Computed values

Crystal	Symmetry	Case	Theory	Remark	Result
Ca3LaPt8	P1	neutral Ca vacancy (next to 3 Ca, 1 La and 12 Pt), 36-atom cell, from the pure elements	vdW-DF-cx	doubtful: it includes the strain energy of another functional's geometry	defect formation enthalpy ΔH_f 3.0 eV
Hf3VC4	Pm-3m	-	SOGGA	-	average DOS within approximately ±0.4 eV of the Fermi level 0.357 states/eV per atom
Fe5Ga2Si	#139	point defect Al_Si, 1 in 4	vdW-DF2	-	average DOS within approximately ±0.4 eV of the Fermi level 0.838 states/eV per atom; spin polarization P close to the Fermi level 14.32 %; net spin magnetisation per cell 8.874 μB; largest single-site spin moment (m_max) 1.943 μB
Sr2CoPdN	#123	point defect Hf_Sr, 1 in 12	r2SCAN meta-GGA	-	energy of substitution -0.4 eV
Pd2Ni2Zn3	#166	-	DFT (PBEsol)	-	C33 286.7 GPa; C44 31.84 GPa; Poisson's ratio (Hill) 0.391; longitudinal sound velocity v_l (polycrystalline) 4.797 km s⁻¹; shear sound speed (polycrystalline) 2.026 km s⁻¹; Debye temperature from elastic constants 292.8 K
BaSr3Hf2Se8	#6	-	r2SCAN meta-GGA	-	m_e* 0.63 mₑ
TaNbAsP	#7	neutral point defect V_As (site 2 of 2), 32-atom cell, from the pure elements	DFT (PBEsol)	-	defect formation enthalpy ΔH_f 3.9 eV
Mg8SbAs3N2	Amm2	-	PET-OMAD-S (machine-learned potential)	-	volume per atom 17 Å³/atom
R-Nb2O5	-	(010) facet, 5.7 Å film	r2SCAN meta-GGA	-	E_surf 0.7 J/m2
RbLiBr2	#129	point defect Te_Br (6-fold site), 1 in 16	r2SCAN meta-GGA	-	lattice parameter a 5.084 Å; lattice parameter c 9.741 Å; ΔV_atom/V_atom 1.688 %
VO	#129	neutral point defect H_i, 32-atom cell	r2SCAN meta-GGA	doubtful: the cells may differ in a second way, such as a distortion that only some of them made, so their differences needn't come from the stated change	average DOS within approximately ±0.4 eV of the Fermi level 0.302 states/eV per atom
SrAu2SiSe4	#23	(100) facet, 6.6 Å film	PBEsol+D3	-	ionization energy 5.6 eV
μ-Ta7Ni6	-	-	r2SCAN+SOC	-	average DOS within approximately ±0.4 eV of the Fermi level 0.892 states/eV per atom
Zr2SiGeO8	I-4m2	-	DFT-LDA	-	volume per atom 11 Å³/atom
CaMg8Cu4	#12	neutral point defect H_i, 26-atom cell	r2SCAN meta-GGA	-	average DOS within approximately ±0.4 eV of the Fermi level 0.383 states/eV per atom
SrRhCoAs2	#119	-	PET-OMat-S (machine-learned potential)	-	E_f -0.7 eV per atom
1T-VSe2	-	point defect Bi_Se, 1 in 18	rVV10	-	average DOS within approximately ±0.4 eV of the Fermi level 0.699 states/eV per atom; spin polarization P close to the Fermi level 5.93 %; net spin magnetisation per cell 5.038 μB; largest single-site spin moment (m_max) 1.128 μB
SnGeO4	#47	(100) facet, 7.6 Å film	HSE06 hybrid DFT	-	mean nearest-neighbour distance 1.876 Å; height difference between the highest and lowest nuclei in the film 6.498 Å; minimum nearest-neighbour distance 1.766 Å
Sc2Ni4GaGe3	#115	point defect Zn_Ga, 1 in 4	rev-vdW-DF2	-	average DOS within approximately ±0.4 eV of the Fermi level 0.633 states/eV per atom
Mg2PdAu8	#12	(001) facet, 18.6 Å film	DFT (PBEsol)	-	average DOS within approximately ±0.2 eV of the Fermi level 0.317 states/eV per atom
WPt8	#139	-	mBEEF	-	calculated band gap E_g 0.0 eV
MgCd3Se4	#156	neutral point defect V_Mg, 32-atom cell	PBEsol+SOC	doubtful: the moment doesn't fit the electron count, so bands are partly filled on this k-mesh	net spin magnetisation per cell 1.8 μB; largest single-site spin moment (m_max) 0.307 μB; largest magnitude of the atomic orbital moment μ_L 0.023 μB
LiAgScAlSe4	#82	-	BEEF-vdW	-	m_e* 0.93 mₑ
Cu3Au-type TiIr3	-	point defect Ni_Ir, 1 in 24	HSEsol	-	average DOS within approximately ±0.4 eV of the Fermi level 0.497 states/eV per atom